DFT results

| formula | space group | system | method | result |
|---|---|---|---|---|
| rhombohedral Sn4Au2Ag | No. 166 | - | PBEsol | incompressibility 80 GPa |
| GaAlPAs | Pmm2 | at 6 GPa | PBEsol | volume per atom 20 Å^3/atom |